DFT results

## reaction Ru(acac)2(CO)2* → Ru(acac)2(CO)* + CO* on Ru(10-15) precovered with 4.1 CH3 per nm², 1.69 nm² cell, acac: acetylacetonate
r2SCAN+rVV10//rev-vdW-DF2 results
remark: the same calculation in rev-vdW-DF2 missed its lab check on clean surfaces' barriers; any barrier to entering the layer is left out
transition-state energy relative to the gas-phase reactant: -3.00 eV

## RhH(CO)$_4$* → Rh(CO)$_4$* + H* on Rh(111) precovered with 6.0 NH/nm², surface cell area 1.01 nm²
rev-vdW-DF2 results
remark: this method missed its lab check on clean surfaces' barriers; the layer rearranges into a higher form than its reference, and a lower one may exist; the top lies below the separated reactants or products
transition-state energy relative to the gas-phase reactant: -3.00 eV

## reaction IrCp(CO)2* → Ir(cyclo[CCHCHCHCH])(CO)2* + H* on Ir(111) precovered with 3.7 NH per nm², surface cell area 1.61 nm²
RPBE//rev-vdW-DF2 results
remark: the layer has a lower arrangement that the search missed; the layer rearranges into a higher form than its reference, and a lower one may exist; the search may have missed a lower arrangement of the layer
transition-state energy relative to the gas-phase reactant: 0.24 eV
transition-state energy relative to that on the clean surface, both referenced to the gas phase: 0.92 eV

## BH$_3$* → BH$_2$* + H* on Mo(321) precovered with 3.6 N(CH$_3$)$_2$/nm², surface cell area 1.11 nm²
r2SCAN+rVV10//rev-vdW-DF2 results
remark: the same calculation in rev-vdW-DF2 missed its lab check on clean surfaces' barriers; any barrier to entering the layer is left out
transition-state energy relative to the gas-phase reactant: -2.92 eV